Calculated properties

Within PBEsol+D3(BJ)-ATM, K4TeSe (P4/mmm) is found to have a c33 of 29.78 GPa, a c44 of 7.51 GPa, a Poisson's ratio ν_H in the Hill approximation of 0.312, a polycrystalline longitudinal sound velocity of 3.287 km/s, a S-wave velocity of the polycrystalline material of 1.718 km/s and a Θ_D (elastic) of 170.1 K. Within PBEsol, ScW2B4 (Immm) is found to have a ρ(300 K) of 16.1 μΩ·cm. Within r2SCAN, SrCaSc4O8 (F-43m) (+0.75% biaxial strain in the (110) plane) (remark: without LO-TO splitting) is found to have a top zone-centre optical mode of 642 cm⁻¹. Sn3Ge3Si2 (P3m1) was studied in r²SCAN+SOC, where its cell volume per atom equals 26.4 Å3/atom. ScTa5 (Cmmm) was studied in PBEsol, where its Θ_D (elastic) equals 243.0 K. BeHg3Se2Te2 (Pmm2) was studied in PBEsol, where its Hill-averaged shear modulus G_H equals 16.96 GPa, its Young's modulus E in the Hill approximation equals 45.78 GPa, its Poisson's ratio ν_H in the Hill approximation equals 0.350, its polycrystalline longitudinal sound velocity equals 3.119 km/s, its S-wave velocity of the polycrystalline material equals 1.500 km/s and its Θ_D (elastic) equals 164.9 K. Within PBEsol, Ge3Si2C (P3m1) (+1% biaxial strain in the (10-10) plane, other dimensions held) is found to have a density of states within about 0.2 eV of the Fermi energy of 0.094 states/eV per atom, a total energy per atom referenced to zero strain of 2.568 meV/atom and a half-trace of the in-plane stress tensor (compression negative) of 2.227 GPa. WCo2 (Cmcm) was studied in PBEsol (remark: without LO-TO splitting), where its top zone-centre optical mode equals 270 cm⁻¹. Within mBEEF, La2Co2O3S2 (I4/mmm) (remark: not the ground state) is found to have a magnetic moment of 0.67 μB per atom. Within r²SCAN+rVV10+SOC, Mg2Zn3S4Te (R3m) (+0.75% (0001) biaxial strain) is found to have a calculated band gap E_g of 0.43 eV. Within vdW-DF-C09, LaAuOSe (P4/nmm) is found to have a cell volume per atom of 19.3 Å3/atom. Within HSE06, RbAgBr2 (P4/nmm) (in the unit cell of CsAgBr2) is found to have a calculated band gap E_g of 2.84 eV.